Calculated properties

r²SCAN run on La3Sn in I4/mmm finished: interband ε2 (0.5 eV) = 94, interband ε2 (0.75 eV) = 50, interband ε2 (1 eV) = 37, interband ε2 (1.25 eV) = 36, interband ε2 (1.5 eV) = 33, interband ε2 (2 eV) = 18
r2SCAN+rVV10 run on LaYAg2Sb4 in P4mm finished: interband ε2 (3 eV) = 17, interband ε2 (5 eV) = 7.8
r²SCAN run on Hf5Zn4Al in P4/mmm finished: interband ε2 (3 eV) = 16, interband ε2 (5 eV) = 6.8
r²SCAN run on Ag6Zn5In in Cmmm finished: interband ε2 (3 eV) = 8.8, interband ε2 (5 eV) = 2.8
r²SCAN run on CaCu4Si2 in Cmmm finished: interband ε2 (0.5 eV) = 29, interband ε2 (0.75 eV) = 23, interband ε2 (1 eV) = 16, interband ε2 (1.25 eV) = 13, interband ε2 (1.5 eV) = 12, interband ε2 (2 eV) = 8.6
r²SCAN run on MgNi2Sn in P63/mmc finished: interband ε2 (0.5 eV) = 33, interband ε2 (0.75 eV) = 16, interband ε2 (1 eV) = 13, interband ε2 (1.25 eV) = 15, interband ε2 (1.5 eV) = 14, interband ε2 (2 eV) = 14
r²SCAN run on CaNiGe in P21/c finished: interband ε2 (3 eV) = 8.7, interband ε2 (5 eV) = 6.5
r²SCAN run on Pu3Ga in Pm-3m finished: interband ε2 (0.5 eV) = 34, interband ε2 (0.75 eV) = 47, interband ε2 (1 eV) = 43, interband ε2 (1.25 eV) = 39, interband ε2 (1.5 eV) = 35, interband ε2 (2 eV) = 29
r²SCAN run on NiAuZn6 in C2/m finished: interband ε2 (0.5 eV) = 47, interband ε2 (0.75 eV) = 39, interband ε2 (1 eV) = 38, interband ε2 (1.25 eV) = 30, interband ε2 (1.5 eV) = 27, interband ε2 (2 eV) = 23
r²SCAN run on TiRh5Si in P4/mmm finished: interband ε2 (3 eV) = 26, interband ε2 (5 eV) = 7.3
r²SCAN run on Zn5Ga2 in Ibam finished: interband ε2 (0.5 eV) = 159, interband ε2 (0.75 eV) = 126, interband ε2 (1 eV) = 89, interband ε2 (1.25 eV) = 69, interband ε2 (1.5 eV) = 50, interband ε2 (2 eV) = 26
r2SCAN+rVV10 run on La4GeS3 in R-3m finished: interband ε2 (0.5 eV) = 30, interband ε2 (0.75 eV) = 33, interband ε2 (1 eV) = 13, interband ε2 (1.25 eV) = 8.7, interband ε2 (1.5 eV) = 5.3, interband ε2 (2 eV) = 5.2